formula & symmetry & case & functional & remark & ΔE (vs. I4/mmm phase) [meV per atom] \\
\hline
rutile VO$_{2}$ & - & started as P21/c & MS2 & doubtful: it includes the strain energy of another functional's geometry & -35.06 \\
Ta$_{2}$O$_{5}$ & Pbam & - & MACE-MPA-0 (machine-learned potential) & - & -48.60 \\
fluorite-type SiO$_{2}$ & Fm$\bar{3}$m & - & DFT-PBE & doubtful: it includes the strain energy of another functional's geometry & 956.7 \\
Cu & Im-3m & - & MACE-MPA-0 (machine-learned potential) & - & 0.75 \\
V$_{2}$S$_{5}$ & Pmmn & - & DFT-PBE & - & -176.4 \\
sphalerite-type CuF & - & - & WC & doubtful: it includes the strain energy of another functional's geometry & 76.10 \\
Nb$_{2}$O$_{5}$ & Pmmn & - & PBE+D2 & doubtful: it includes the strain energy of another functional's geometry & -164.2 \\
CsCl-type LiCl & - & - & r2SCAN+D3(BJ) & doubtful & 234.7 \\
RbCuO & I4/mmm & started as I4/m & MACE-MPA-0 (machine-learned potential) & - & 0.00 \\
BaC$_{2}$ & R$\bar{3}$m & - & DFT-PBEsol & - & 29.57 \\
HgI & P6$_{3}$mc & - & rSCAN & doubtful: it includes the strain energy of another functional's geometry & 318.7 \\